DFT results

We ran PBEsol ΔSCF on r2SCAN+rVV10 geometries on a surface C atom (bonded to 3 H, and to N of the adsorbate; 1.0 Å below the adsorbate-free surface's top heavy atom) beside reacted NH (turned into CH4N (with CH3 from the slab, on Si)) on (101) surface of α-cristobalite SiO2 bearing 2.4 trimethylsiloxy and 2.4 OH groups per square nanometer (coverage = 0.61/nm2) (remark: its lab check passed, but had no case like this; one of several forms of this termination; other products may be lower) and found that its BE(C 1s) relative to E_vac of the surface prior to adsorption (single-line experimental calibration) is 290.66 eV.
We ran HSE06-D3(BJ) on r2SCAN+rVV10 geometries on a bilayer of α-In2Se3-type In2Te3 (fourfold side down) in AbBcA AbBcA stacking (sites lettered from the bottom, anions in capitals) (remark: not checked against measurements; a layer's own planes slip at some shifts, so it may keep its form only by symmetry; sensitive to the layer spacing, which this method didn't relax) and found that its stacking energy relative to AbBcA BcCaB is 211.97 meV per unit cell.
When the 19 non-hydroxyl O atoms (those within 4 Å of the defect) at an O vacancy holding two H (charge +2; as one H on metal and a hydroxyl; the missing O was bonded to 3 Ga; nearest metals Ga at 1.8 Å, Ga at 2.0 Å, Ga at 2.2 Å, Ga at 3.1 Å and Zn at 3.6 Å) in amorphous Ga-Zn oxide (Ga:Zn = 5:1) is calculated with r2SCAN (remark: not checked against measurements; a learned potential made the glass; without the cell's charged background, about 0.2 eV higher per unit of positive charge), the mean initial-state chemical shift in O 1s binding energy with respect to the same sites in the defect-free host is 0.21 eV.
When the band of the Mo-O stretch of O bonded to three La and Mo (mixed with the symmetric La-O stretch of O bonded to three La and Mo; one mode per cell) at the reacting site after the step O-H* + MoO2Cl2 → O-MoO2Cl* + HCl on hydroxylated hexagonal La2O3(0001) surface with 10.0 OH/nm² (1.2 nm² surface cell) is calculated with rev-vdW-DF2 (remark: not checked against measurements; one of several forms of this termination; the product may have lower forms), the IR intensity per cell with the field normal to the surface is 78 km/mol.
When the reaction 1/2 S2(g) → S(surface) on initially bare Au(100), after adsorbing 11.9 S per nm² (1.34 nm² cell) is calculated with rev-vdW-DF2//r2SCAN+rVV10 (remark: r2SCAN+rVV10 missed its lab check; a rebuilt layer, which a real surface needn't reach), the mean reaction energy between zero coverage and this coverage is -0.92 eV and the average ΔE of reaction over the coverage range from 8.9 per nm² to the present coverage is -0.68 eV.
When the gas-phase ligand exchange Ru(Me-amd)2(CO)2 + SiH2I2 → Ru(Me-amd)I(CO)2 + SiH2IN(C(CH3)(NCH3))(CH3) (Me-amd: N,N'-dimethylacetamidinate) is calculated with ωB97X-D3(BJ), the activation entropy at 298 K and 1 bar relative to the separated reactants on the singlet surface is -228.4 J/(mol K) and the ΔZPE‡ (singlet, relative to separated reactants) is 11.6 kJ/mol.
We ran r2SCAN + harmonic transition-state theory on a Si dangling bond back-bonded to three Si atoms near the SiO2/Si(001) interface (model 3) (0.8 Å into the Si from interface 2, total charge 0, reaction: Si• + H2O → Si-OH + H) (remark: one path at one site in one model; the bonds that change differ from those named; the released atom ends up bonded, not free; an end point may not be fully relaxed; the reactants have a lower arrangement; only H's modes are counted; no tunnelling; not checked against measurements) and found that its deuterium kinetic isotope effect (kH/kD) on the forward rate constant at 125 °C is 6.1 and its deuterium kinetic isotope effect (kH/kD) on the forward rate constant at 400 °C is 3.0.
When an In atom (bonded to 7 O; 3.68 Å from the defect) at an O vacancy with one H 4.0 Å away (charge -1; as H on metal; the missing O was bonded to 2 In and 2 Zn; the metals nearest to the vacant site are Ga at 1.6 Å, In at 1.6 Å, Zn at 2.1 Å, Ga at 3.2 Å and Zn at 3.4 Å) in In-Ga-Zn oxide (amorphous, 3:1:1 metal atomic ratio) is calculated with r2SCAN (remark: such values missed their lab check, which had only other elements; a learned potential made the glass; it may ionize in a larger cell; metals trap two of the electrons, and in HSE06 such forms are almost never as stable as charge +1; the sign means little, as η is near 1), the nuclear quadrupole interaction constant C_Q(¹¹⁵In) is -184 MHz and the η (EFG) is 0.99.
We ran LAK on r2SCAN geometries on an O atom (bonded to 3 In and 1 Zn; 3.93 Å from the defect) at interstitial H (charge +1; as a hydroxyl; nearest metals In at 2.6 Å, In at 2.6 Å, In at 2.6 Å, In at 2.7 Å and Zn at 2.8 Å) in a-In-Zn-O (cation ratio In:Zn = 2:1) (remark: such values missed their lab check; a learned potential made the glass; includes a lasting rearrangement of the glass) and found that its NQCC C_Q for ¹⁷O is 3.77 MHz.
We ran r2SCAN with half a core hole on an O atom (neighbours Ga at 1.80 Å (which has 5 O), Zn at 2.00 Å (5 O), In at 2.12 Å (5 O); 3.04 Å from the defect) at an O vacancy (charge +2; the missing O was bonded to 2 Ga and 1 Zn; nearest metals Ga at 1.9 Å, Zn at 2.1 Å, Ga at 2.6 Å, Ga at 3.2 Å and Zn at 3.3 Å) in In-Ga-Zn oxide (amorphous, 1:3:2 metal atomic ratio) (remark: such values missed their lab check; a learned potential made the glass) and found that its shift in the O K-edge absorption threshold with respect to the same atom without the defect is -0.94 eV and its O K-edge absorption centroid shift relative to the same atom without the defect is -0.06 eV.
We ran HSE06 on B(Be)–V(Be) in wurtzite BeO (lowest-energy structure taken separately for each charge) (remark: its two charges lie on unlike sites or axes; not checked against measurements) and found that its transition level ε(+1/0) measured from the VBM is 1.20 eV, its pressure derivative of the (+1/0) level position above the valence-band maximum is 0 meV/GPa and its pressure derivative of the (+1/0) level depth below the conduction-band minimum is 50 meV/GPa.
We ran r2SCAN+rVV10 with PBEsol's Born charges and ε∞ on perovskite KTaO3 with 1 Ta replaced by Nb in a supercell of 8 formula units (single-domain R3m phase at 0 K, strain fixed at the stress-free geometry, pseudocubic a ≤ b ≤ c) (remark: this method missed its lab check; functionals disagree on whether it's polar; the soft mode is very sensitive to the pseudopotentials; the cell is polar, so this may be a frozen ferroelectric's response) and found that its average static permittivity ⟨εs⟩ is 268, its static κ along the a axis is 268, its zero-frequency dielectric constant for E ∥ b is 268 and its static dielectric constant along c is 268.
We ran DD-r2SCAN on Mn(In) in zincblende InP (No. 216) (total magnetic moment 4 μB for q = 0 and 5 μB for q = -1) (remark: depends on the cell's size; such values missed their lab check) and found that its Franck–Condon shift dFC in charge state 0, from the geometry of charge state -1 is 0.06 eV, its dimensionless Huang–Rhys coupling constant S for the defect relaxing in charge state 0 from its charge -1 geometry is 3.1, its effective phonon frequency ħΩ for charge state 0 in the 0/-1 configuration coordinate diagram is 13 meV, its Franck–Condon shift dFC in charge state -1, from the geometry of charge state 0 is 0.07 eV, its dimensionless Huang–Rhys coupling constant S for the defect relaxing in charge state -1 from its charge 0 geometry is 3.6 and its effective phonon frequency ħΩ for charge state -1 in the 0/-1 configuration coordinate diagram is 16 meV.
When a single Sn adatom at a B step (with a triangular microfacet) of Pt(111) is calculated with transition-state theory on r2SCAN+rVV10 with PBEsol's prefactor (remark: this method missed its lab check on barriers; the slab's magnetism may be an artefact), the interlayer mass-transport rate per path, hopping mechanism, downward, at 25 °C is 22000 s⁻¹, the interlayer mass-transport rate per path, hopping mechanism, downward, at 100 °C is 820000 s⁻¹, the interlayer mass-transport rate per path, hopping mechanism, downward, at 250 °C is 5.1e+07 s⁻¹ and the interlayer mass-transport rate per path, hopping mechanism, downward, at 400 °C is 5e+08 s⁻¹.
When a single cobalt adatom at a close-packed step of Mo(110) is calculated with r2SCAN+rVV10 (remark: this method missed its lab check on metal adatoms; functionals disagree on its spin; the slab's magnetism may be an artefact), the adsorption energy at the step foot, relative to the free atom (negative = bound) is -4.737 eV.
When Ga(i) in zincblende GaP (total spin moment of 1 μB in the +2 charge state and 0 μB in the +1 charge state, with a metastable structure in the +1 charge state) is calculated with HISS (remark: such values missed their lab check), the Franck–Condon shift dFC in charge state +2, from the geometry of charge state +1 is 0.14 eV, the dimensionless Huang–Rhys coupling constant S for the defect relaxing in charge state +2 from its charge +1 geometry is 3.7, the effective phonon frequency ħΩ for charge state +2 in the +2/+1 configuration coordinate diagram is 35 meV, the Franck–Condon shift dFC in charge state +1, from the geometry of charge state +2 is 0.13 eV, the dimensionless Huang–Rhys coupling constant S for the defect relaxing in charge state +1 from its charge +2 geometry is 3.4 and the effective phonon frequency ħΩ for charge state +1 in the +2/+1 configuration coordinate diagram is 35 meV.
When N(O)–Zr(Al) in alpha-Al2O3 (charge +1, spin 1/2, about C1 symmetry, nucleus: N with 3 Al at 1.91 to 2.05 Å and 1 Zr at 2.18 Å, part of the defect and with the most spin) is calculated with r2SCAN on HSE06 geometries (remark: in a test radical the isotropic part was over 25% off the all-electron value), the ¹⁴N Fermi contact hyperfine constant is 45.5 MHz and the ¹⁴N anisotropic hyperfine constant b (A∥ = a + 2b) is 37.6 MHz.
We ran optB88-vdW//rev-vdW-DF2 on the reaction SiH3N(CH3)2* → N(CH3)2* + SiH3* on Si-terminated IrSi(011) (axes b < a < c) precovered with 5.1 F per nm² (supercell area of 1.57 nm²) (remark: the same calculation in rev-vdW-DF2 missed its lab check on clean surfaces' barriers; the surface itself rearranges; any barrier to entering the layer is left out; only an estimate, as no saddle converged) and found that its saddle-point energy with respect to the gaseous reactant is -0.30 eV.
We ran DD-r2SCAN on Li(Zn)–Si(Ga) in monoclinic InGaZnO4 (No. 10) (ordered cations, spin moment of 1 μB in the +1 charge state and 0 μB in the 0 charge state) (remark: from an extrapolated curve; such barriers missed their lab check, and real ones can be far lower) and found that its non-radiative electron-capture barrier by Marcus theory, starting from charge state +1 is 0.38 eV, its ΔEb for hole capture, q = 0 (classical, from potential energy curves along the configuration coordinate) is 0.03 eV and its Marcus activation energy for hole capture by the defect in charge state 0 is 0.03 eV.
When Si(C)–O(i) in 4H-SiC (4H polytype, charge +1, spin 1/2, on the quasi-cubic site of C, about C1 symmetry, nucleus: Si with 1 O at 1.65 Å and 3 C at 1.85 to 1.86 Å, 2.79 Å from the atom with the most spin) is calculated with HSE06 (remark: this charge is never the stable one; the isotropic part lacks core polarization), the isotropic HFCC of ²⁹Si is -47.1 MHz and the anisotropic HF interaction constant b for ²⁹Si (defined by A∥ = a + 2b) is -5.51 MHz.
When the reaction of HBr with In(OH)2(H2O)–NH2 (model compound for InN) that cleaves the In–N linkage in aqueous solution (explicit solvation by 3 extra waters, 1 molar etchant in preassociated form, bond from metal to entering group formed first) is calculated with ωB97M-V/SMD//B3LYP-D4 (remark: this method missed its lab check; the metal has fewer neighbors than in many solids, so may react far more easily than its film; the metal may hold too few waters; ωB97M-V's barriers on metals are below measured ones), the in vacuo electronic energy contribution to the free energy of activation at 25 °C is 36.7 kJ/mol, the continuum solvation contribution to ΔG‡ at 25 °C is 11.7 kJ/mol, the zero-point vibrational energy (ZPVE) contribution to the Gibbs energy of activation at 25 °C is -3.1 kJ/mol, the thermal enthalpy contribution to the Gibbs free energy of activation at 25 °C is -0.4 kJ/mol and the entropy term (-TΔS) of the free energy barrier at 25 °C is 1.9 kJ/mol.
We ran HISS + transition-state theory with r2SCAN prefactors on O-vacancy defect in a-In-Ga-Zn-O of metal composition In:Ga:Zn = 3:2:1 (atomic) (mean across samples) (remark: a learned potential made the glass; not checked against measurements) and found that its log10 of the defect diffusion coefficient in cm²/s for charge state +2 at 100 °C is -22.4, its log10 of the defect diffusion coefficient in cm²/s for charge state +2 at 200 °C is -17.8 and its log10 of the defect diffusion coefficient in cm²/s for charge state +2 at 300 °C is -14.9.
We ran RPBE//r2SCAN+rVV10 on the etch step *RuO2 + *Cl → RuO2Cl(g) (the Ru is an adatom, and takes Cl from the terrace) on Ru(10-10) with 6.5 Cl per nm² on its terrace (0.92 nm² cell) (remark: not checked against measurements; its electronic state is in doubt; r2SCAN+rVV10's magnetism here may be an artefact; the open-shell product is less sure) and found that its overall barrier height with desorption, max(Ej − Ei) for state j after state i is 3.00 eV.
When an O atom (bonded to 1 In and 2 Ga at 1.84 to 2.19 Å) in a-In-Ga-O (cation ratio In:Ga = 1:5) (defect-free quenched configuration #8) is calculated with r2SCAN with semicore states (remark: such values missed their lab check; a learned potential made the glass), the NQCC C_Q for ¹⁷O is 5.54 MHz.
When an O atom (bonded to 1 In and 2 Ga; 3.20 Å from the defect) at interstitial H (charge -1; as a hydroxyl; nearest metals Ga at 2.4 Å, In at 2.6 Å, Ga at 2.7 Å, Ga at 2.8 Å and Ga at 3.1 Å) in a-In-Ga-O (cation ratio In:Ga = 1:2) is calculated with HSE06 on r2SCAN geometries (remark: such values missed their lab check; a learned potential made the glass; metals trap two of the electrons, and in HSE06 such forms are almost never as stable as charge +1; includes a lasting rearrangement of the glass), the NQCC C_Q for ¹⁷O is 6.61 MHz.
When Mo(PF3)2 adsorbed on Si-terminated Mo5Si3(110) is calculated with RPBE//rev-vdW-DF2 (remark: the same calculation in rev-vdW-DF2 missed its lab check), the formation energy referenced to solid Mo and gas-phase HF, PH3 and H2 is -2.64 eV.
When α-Ga2O3 (R-3c) doped with H on 1.04% of the O sites (6.5×10²⁰ cm⁻³) (periodically doped with neutral impurities, r2SCAN cell parameters from before doping, excluding SOC) is calculated with r2SCAN (remark: not checked against measurements), the free-electron-to-donor ratio n/ND is 1.
We ran B3LYP-D4/C-PCM on the wet-etch scission of the Si-Si bond of the boron-doped silicon model cluster Si(OH)3-SiH2BH3⁻ by OH⁻ (3 additional explicit water molecules, 1 M etchant, associative mechanism) (remark: this method missed its lab check; continuum solvation is poor at so high a charge) and found that its free-energy increase ΔG at 25 °C between the two states identified by ωB97M-V as setting the barrier is 108.0 kJ/mol.
We ran RPBE on r2SCAN geometries on the recoil ejection of GeCl from the surface of initially clean Ge(100)-p(2×2) (asymmetric dimers) with 3.1 Cl/nm² added (T = 0 K, supercell area 1.28 nm², outward normal recoil of the whole GeCl species, with its Ge atom 2.03 Å deeper than the topmost atom and 3 Ge–Ge bonds to the surface) (remark: the same calculation in r2SCAN missed its lab check on differences between elements' cohesive energies) and found that its ΔE for removal of neutral GeCl to infinity (all atoms frozen) is 3.65 eV.
When TiI on Al-terminated Al3Ti(110) with 10.7 C atoms per nm² preadsorbed (supercell area of 1.4 nm²) is calculated with RPBE//rev-vdW-DF2 (remark: the same calculation in rev-vdW-DF2 missed its lab check on clean surfaces; the surface itself rearranges; the layer has a lower arrangement that the search missed; may include a further rebuilding of the surface), the formation energy with Ti(s), HI(g) and H2(g) as reference states is -3.58 eV.
When SiH3 adsorbed on Si-terminated PtSi(011) (axes b < a < c) precovered with 3.8 CH3 per nm² (supercell area of 1.58 nm²) is calculated with r2SCAN+rVV10//rev-vdW-DF2 (remark: the same calculation in rev-vdW-DF2 missed its lab check on clean surfaces), the reaction energy of formation from gaseous SiH4 and gaseous H2 is -0.99 eV and the ΔE_ads relative to the clean surface (positive = weaker adsorption) is 0.05 eV.
We ran rev-vdW-DF2 on SiH3SiH2 adsorbed on Rh(111) precovered with 2.5 Me-amd per nm² (1.57 nm² cell, Me-amd: N,N'-dimethylacetamidinate) (remark: an adsorbate has partly split) and found that its shortest Si–Rh bond length between adsorbate and surface is 2.25 Å, its shortest H–Rh bond length between adsorbate and surface is 1.63 Å, its d_max(Si-H) within the adsorbate is 1.90 Å and its Si–Si bond distance in the adsorbate is 2.91 Å.